First-principles data

Within PBEsol, Heusler ZrCo2Sn in Fm-3m, No. 225 is found to have a N(E) within ~0.2 eV of EF of 0.332 states/eV per atom, an average electron speed at the Fermi level of 3.425 10⁵ m/s and a maximum local spin moment of 1.084 μB.